DFT results

When IrF2Cl → IrFCl + F (gas phase) is calculated with r²SCAN-D4//ωB97X-D3(BJ) (remark: not checked against measurements), the bond dissociation energy at 0 K is 3.55 eV.

We ran HISS on a regular Al-O bond near the interface of amorphous Al2O3 on amorphous SiO2 (0.6 Å into the amorphous Al2O3 from interface 1, total charge 0, reaction: Al-O + H2O → Al-OH + H-O) (remark: one path at one site in one model; the bonds that change differ from those named; an end point may not be fully relaxed; more than one step, with one saddle converged; the path dips below its end; not checked against measurements) and found that its reverse barrier is 0.30 eV.